* tetragonal CuAuZr₂ (I4/mmm): LDA electronic density of states near the Fermi level (within about 0.2 eV) 0.965 states/eV per atom, average vF 5.078 10⁵ m/s
* monoclinic CaAu₂SiSe₂Te₂ (C2): TASK electron effective mass 0.33 mₑ